Calculated properties

Compound, Symmetry, Theory, Result
OsSbTe, #14, Boltzmann equation in r²SCAN+rVV10, "off-diagonal fraction κ_OD/κ_L at room temperature (BTE, r2SCAN) 0.37 %; κ_L,max/κ_L,min at room temperature (r2SCAN, BTE) 1.04; minimum principal component of κ_ph(300 K) from the BTE at the r²SCAN level 21.90 W/m·K; average phonon broadening relative to mode frequency at room temperature from the BTE with the r2SCAN functional 0.17 %; isotropic average of the lattice thermal conductivity tensor at room temperature (Boltzmann transport, r2SCAN meta-GGA) 22.20 W/m·K"
SrZnAsF, P4/nmm, Boltzmann equation in r²SCAN, "off-diagonal fraction κ_OD/κ_L at room temperature (BTE, r2SCAN) 3.77 %; κ_L,max/κ_L,min at room temperature (r2SCAN, BTE) 1.64; minimum principal component of κ_ph(300 K) from the BTE at the r²SCAN level 2.96 W/m·K; average phonon broadening relative to mode frequency at room temperature from the BTE with the r2SCAN functional 2.19 %; isotropic average of the lattice thermal conductivity tensor at room temperature (Boltzmann transport, r2SCAN meta-GGA) 4.23 W/m·K; average lattice thermal conductivity at room temperature for a grain size of 20 nm (r2SCAN) 2.08 W/m·K"
h-yttrium indate, -, Boltzmann equation in r²SCAN, "off-diagonal fraction κ_OD/κ_L at room temperature (BTE, r2SCAN) 4.37 %; κ_L,max/κ_L,min at room temperature (r2SCAN, BTE) 1.10; minimum principal component of κ_ph(300 K) from the BTE at the r²SCAN level 12.12 W/m·K; average phonon broadening relative to mode frequency at room temperature from the BTE with the r2SCAN functional 1.76 %; r²SCAN-calculated mean κ_ph at room temperature 12.52 W/m·K"
Y5AuTe4, #87, Boltzmann equation in r²SCAN+rVV10, "off-diagonal fraction κ_OD/κ_L at room temperature (BTE, r2SCAN) 2.70 %; average phonon broadening relative to mode frequency at room temperature from the BTE with the r2SCAN functional 0.96 %"
Bi4SnTe7, #164, Boltzmann equation in r²SCAN+rVV10, "off-diagonal fraction κ_OD/κ_L at room temperature (BTE, r2SCAN) 13.79 %; κ_L,max/κ_L,min at room temperature (r2SCAN, BTE) 2.89; minimum principal component of κ_ph(300 K) from the BTE at the r²SCAN level 0.57 W/m·K; average phonon broadening relative to mode frequency at room temperature from the BTE with the r2SCAN functional 2.51 %; isotropic average of the lattice thermal conductivity tensor at room temperature (Boltzmann transport, r2SCAN meta-GGA) 1.30 W/m·K"
KZnSb, P63/mmc, Boltzmann equation in r²SCAN, "off-diagonal fraction κ_OD/κ_L at room temperature (BTE, r2SCAN) 1.91 %; κ_L,max/κ_L,min at room temperature (r2SCAN, BTE) 4.16; smallest principal value of the lattice thermal conductivity tensor at room temperature calculated with the r²SCAN functional 0.93 W/m·K; average phonon broadening relative to mode frequency at room temperature from the BTE with the r2SCAN functional 2.38 %; isotropic average of the lattice thermal conductivity tensor at room temperature (Boltzmann transport, r2SCAN meta-GGA) 2.89 W/m·K"
ScTe2, #71, Boltzmann equation in r²SCAN+rVV10, "off-diagonal fraction κ_OD/κ_L at room temperature (BTE, r2SCAN) 4.62 %; mode-averaged phonon linewidth normalized by frequency at room temperature in r2SCAN with van der Waals corrections 3.0 %"
tricalcium uranate, #148, Boltzmann equation in r²SCAN, "off-diagonal fraction κ_OD/κ_L at room temperature (BTE, r2SCAN) 6.84 %; κ_L,max/κ_L,min at room temperature (r2SCAN, BTE) 1.05; smallest principal value of the lattice thermal conductivity tensor at room temperature calculated with the r²SCAN functional 6.00 W/m·K; average phonon broadening relative to mode frequency at room temperature from the BTE with the r2SCAN functional 1.63 %; isotropic average of the lattice thermal conductivity tensor at room temperature (Boltzmann transport, r2SCAN meta-GGA) 6.20 W/m·K"
Ga3AlN4, #8, Boltzmann equation in r²SCAN, "off-diagonal fraction κ_OD/κ_L at room temperature (BTE, r2SCAN) 0.07 %; κ_L,max/κ_L,min at room temperature (r2SCAN, BTE) 1.31; minimum principal component of κ_ph(300 K) from the BTE at the r²SCAN level 121.35 W/m·K; average phonon broadening relative to mode frequency at room temperature from the BTE with the r2SCAN functional 0.30 %; r²SCAN-calculated mean κ_ph at room temperature 139.75 W/m·K"
CdAl4As4Se, R3m, Boltzmann equation in r²SCAN+rVV10, "off-diagonal fraction κ_OD/κ_L at room temperature (BTE, r2SCAN) 0.68 %; κ_L,max/κ_L,min at room temperature (r2SCAN, BTE) 3.87; minimum principal component of κ_ph(300 K) from the BTE at the r²SCAN level 5.26 W/m·K; average phonon broadening relative to mode frequency at room temperature from the BTE with the r2SCAN functional 0.66 %; direction-averaged lattice thermal conductivity κ_L at room temperature from dispersion-corrected r2SCAN 15.34 W/m·K"
Ba2HfO4, I4/mmm, Boltzmann equation in r²SCAN, "off-diagonal fraction κ_OD/κ_L at room temperature (BTE, r2SCAN) 6.35 %; r2SCAN anisotropy ratio (max/min) of the lattice thermal conductivity κ_L at room temperature 1.41; smallest principal value of the lattice thermal conductivity tensor at room temperature calculated with the r²SCAN functional 3.56 W/m·K; mean phonon Γ/ω (r2SCAN, 300 K) 3.1 %; isotropic average of the lattice thermal conductivity tensor at room temperature (Boltzmann transport, r2SCAN meta-GGA) 4.52 W/m·K"
BaIn2Te2S2, #66, Boltzmann equation in r²SCAN, "off-diagonal fraction κ_OD/κ_L at room temperature (BTE, r2SCAN) 8.15 %; κ_L,max/κ_L,min at room temperature (r2SCAN, BTE) 2.53; minimum principal component of κ_ph(300 K) from the BTE at the r²SCAN level 0.73 W/m·K; average phonon broadening relative to mode frequency at room temperature from the BTE with the r2SCAN functional 3.10 %; isotropic average of the lattice thermal conductivity tensor at room temperature (Boltzmann transport, r2SCAN meta-GGA) 1.14 W/m·K"
Ga4SnSb2Te, #121, Boltzmann equation in r²SCAN, "off-diagonal fraction κ_OD/κ_L at room temperature (BTE, r2SCAN) 0.89 %; κ_L,max/κ_L,min at room temperature (r2SCAN, BTE) 1.13; minimum principal component of κ_ph(300 K) from the BTE at the r²SCAN level 12.49 W/m·K; average phonon broadening relative to mode frequency at room temperature from the BTE with the r2SCAN functional 0.71 %; r²SCAN-calculated mean κ_ph at room temperature 13.5 W/m·K"
MgZn3O4, #8, Boltzmann equation in r²SCAN, "off-diagonal fraction κ_OD/κ_L at room temperature (BTE, r2SCAN) 0.63 %; κ_L,max/κ_L,min at room temperature (r2SCAN, BTE) 1.22; smallest principal value of the lattice thermal conductivity tensor at room temperature calculated with the r²SCAN functional 26.3 W/m·K; average phonon broadening relative to mode frequency at room temperature from the BTE with the r2SCAN functional 0.93 %; isotropic average of the lattice thermal conductivity tensor at room temperature (Boltzmann transport, r2SCAN meta-GGA) 28.29 W/m·K"
chalcopyrite ZnSiP2, I-42d, Boltzmann equation in r²SCAN, "off-diagonal fraction κ_OD/κ_L at room temperature (BTE, r2SCAN) 0.58 %; κ_L,max/κ_L,min at room temperature (r2SCAN, BTE) 1.01; minimum principal component of κ_ph(300 K) from the BTE at the r²SCAN level 27.64 W/m·K; average phonon broadening relative to mode frequency at room temperature from the BTE with the r2SCAN functional 0.62 %; r²SCAN-calculated mean κ_ph at room temperature 27.8 W/m·K"
M-type lutetium orthotantalate, -, Boltzmann equation in r²SCAN, "off-diagonal fraction κ_OD/κ_L at room temperature (BTE, r2SCAN) 6.81 %; κ_L,max/κ_L,min at room temperature (r2SCAN, BTE) 1.60; smallest principal value of the lattice thermal conductivity tensor at room temperature calculated with the r²SCAN functional 4.25 W/m·K; average phonon broadening relative to mode frequency at room temperature from the BTE with the r2SCAN functional 2.25 %; isotropic average of the lattice thermal conductivity tensor at room temperature (Boltzmann transport, r2SCAN meta-GGA) 5.76 W/m·K"
InAlO3, #194, Boltzmann equation in r²SCAN, "off-diagonal fraction κ_OD/κ_L at room temperature (BTE, r2SCAN) 0.96 %; κ_L,max/κ_L,min at room temperature (r2SCAN, BTE) 1.15; minimum principal component of κ_ph(300 K) from the BTE at the r²SCAN level 26.21 W/m·K; average phonon broadening relative to mode frequency at room temperature from the BTE with the r2SCAN functional 1.04 %; r²SCAN-calculated mean κ_ph at room temperature 28.83 W/m·K"
In7Te10, #155, Boltzmann equation in r²SCAN+rVV10, "off-diagonal fraction κ_OD/κ_L at room temperature (BTE, r2SCAN) 16.00 %; average phonon broadening relative to mode frequency at room temperature from the BTE with the r2SCAN functional 2.14 %"
Bi2Al4O9, Pbam, Boltzmann equation in r²SCAN, "off-diagonal fraction κ_OD/κ_L at room temperature (BTE, r2SCAN) 5.60 %; κ_L,max/κ_L,min at room temperature (r2SCAN, BTE) 1.20; minimum principal component of κ_ph(300 K) from the BTE at the r²SCAN level 7.89 W/m·K; average phonon broadening relative to mode frequency at room temperature from the BTE with the r2SCAN functional 1.24 %; r²SCAN-calculated mean κ_ph at room temperature 8.9 W/m·K"
RbPrO2, #166, Boltzmann equation in r²SCAN, "off-diagonal fraction κ_OD/κ_L at room temperature (BTE, r2SCAN) 2.93 %; κ_L,max/κ_L,min at room temperature (r2SCAN, BTE) 2.36; minimum principal component of κ_ph(300 K) from the BTE at the r²SCAN level 2.80 W/m·K; average phonon broadening relative to mode frequency at room temperature from the BTE with the r2SCAN functional 2.64 %; r²SCAN-calculated mean κ_ph at room temperature 5.34 W/m·K"
weberite-type La3NbO7, #62, Boltzmann equation in r²SCAN, "off-diagonal fraction κ_OD/κ_L at room temperature (BTE, r2SCAN) 36.67 %; r2SCAN anisotropy ratio (max/min) of the lattice thermal conductivity κ_L at room temperature 1.54; smallest principal value of the lattice thermal conductivity tensor at room temperature calculated with the r²SCAN functional 1.48 W/m·K; mean phonon Γ/ω (r2SCAN, 300 K) 5.6 %; isotropic average of the lattice thermal conductivity tensor at room temperature (Boltzmann transport, r2SCAN meta-GGA) 1.82 W/m·K"
Mg2SnSiAs4, I-4, Boltzmann equation in r²SCAN+rVV10, "off-diagonal fraction κ_OD/κ_L at room temperature (BTE, r2SCAN) 0.43 %; κ_L,max/κ_L,min at room temperature (r2SCAN, BTE) 1.01; minimum principal component of κ_ph(300 K) from the BTE at the r²SCAN level 13.28 W/m·K; average phonon broadening relative to mode frequency at room temperature from the BTE with the r2SCAN functional 0.66 %; direction-averaged lattice thermal conductivity κ_L at room temperature from dispersion-corrected r2SCAN 13.3 W/m·K"
CaCd2ZnSe4, #82, Boltzmann equation in r²SCAN+rVV10, "off-diagonal fraction κ_OD/κ_L at room temperature (BTE, r2SCAN) 6.04 %; r2SCAN+rVV10 anisotropy ratio (max/min) of the lattice thermal conductivity at room temperature 1.29; smallest principal value of the lattice thermal conductivity tensor at room temperature from r²SCAN with van der Waals interactions 1.63 W/m·K; mode-averaged phonon linewidth normalized by frequency at room temperature in r2SCAN with van der Waals corrections 2.4 %; isotropic average of the lattice thermal conductivity tensor at room temperature (Boltzmann transport, r2SCAN meta-GGA) 1.95 W/m·K"
Ca2YSbO6, #14, Boltzmann equation in r²SCAN, "off-diagonal fraction κ_OD/κ_L at room temperature (BTE, r2SCAN) 13.74 %; κ_L,max/κ_L,min at room temperature (r2SCAN, BTE) 1.17; minimum principal component of κ_ph(300 K) from the BTE at the r²SCAN level 3.86 W/m·K; mean phonon Γ/ω (r2SCAN, 300 K) 2.5 %; isotropic average of the lattice thermal conductivity tensor at room temperature (Boltzmann transport, r2SCAN meta-GGA) 4.12 W/m·K"